Calculated properties

We ran r²SCAN molecular dynamics on the recoil ejection of H from the surface of rearranged form of α-cristobalite SiO2(101) with NH2 (kick along the outward normal to the H atom, which has 1 H-N bond to the surface and is outermost, 1.63 nm² cell at 0 K, one trajectory after a recoil of 5.469 eV) and found that its normal translational energy E_n of H at time 1.81 fs is 3.20 eV, its normal translational energy E_n of H at time 4.56 fs is 0.92 eV, its normal translational energy E_n of H at time 10.46 fs is 0.27 eV, its normal translational energy E_n of H at time 17.38 fs is 0.20 eV and its normal translational energy E_n of H at time 26.19 fs is 0.18 eV.